Simulation summary

Compound; Symmetry; System; Functional; Remark; Substitutional energy [eV]
AgGa6; P4/mmm; Sn substituting for Ga (12-fold site), 1 in 24; DFT (PBEsol); -; 0.3
Bi2Ni3Se2; I2_13, cubic; substitutional S on the Se site, on 1 of 8 sublattice sites; optB88-vdW; doubtful: it includes the strain energy of another functional's geometry; -0.6
Au5Ca4Si3; Cm, monoclinic; substitutional Sb on the Si site (site 3 of 3), on 1 of 9 sublattice sites; PET-OMat-S (machine-learned potential); -; -0.1
WHfSi2C4; P3m1, trigonal; substitutional N on the C site (next to 4 Si), on 1 of 16 sublattice sites; SevenNet-0 (machine-learned potential); -; -1.5
Pt2HfMgSr; I-4m2, tetragonal; substitutional Au on the Pt site, on 1 of 10 sublattice sites; DFT (LDA); doubtful: it includes the strain energy of another functional's geometry; 1.0
ZnCdSi2As4; I-4, tetragonal; substitutional Hg on the Zn site, on 1 of 8 sublattice sites; DFT (r2SCAN); -; 0.9
NbInO4; P2/c, monoclinic; substitutional Hg on the In site, on 1 of 4 sublattice sites; hybrid DFT (HSE06); doubtful: it includes the strain energy of another functional's geometry; 5.7
Zr3HfSb2As2; P3m1, trigonal; substitutional Bi on the As site (next to 6 Zr), on 1 of 8 sublattice sites; DFT (PBEsol); -; 2.4
Hf3Ge2; P4/mbm; W substituting for Ge, 1 in 12; DFT (r2SCAN); -; 3.3
Hg5BeTe6; Cm, monoclinic; substitutional Au on the Hg site (site 1 of 3), on 1 of 15 sublattice sites; rev-vdW-DF2; doubtful: it includes the strain energy of another functional's geometry; 0.5
Ta2W2S7Te; P1; Nb substituting for Ta (4-fold site), 1 in 4; SCAN+rVV10; doubtful: it includes the strain energy of another functional's geometry; -0.2
Ba4Pd3; I-43d; Li substituting for Pd, 1 in 12; DFT (PBEsol); doubtful; 1.3